Calculated properties

Compound  System  Functional  Remark  Overall electronic energy barrier (w/o ZPVE) [eV]
N out-diffusion at the W(100) surface  nitrogen at 1.2 atoms/nm², resurfacing from the most favorable site at most 2.15 Å deep to the most favorable surface site  RPBE on rescaled rev-vdW-DF2 geometries  the same calculation in rev-vdW-DF2 missed its lab check  1.95
H out-diffusion at the Pt(111) surface  adsorbed hydrogen at 10.6 atoms per nm² (5 per cell), only the most loosely bound atom below the surface, moving from its most favorable site between 2.15 and 4.3 Å deep to the most favorable one at most 2.15 Å deep  r2SCAN+rVV10 on rescaled rev-vdW-DF2 geometries  not checked against measurements  0.07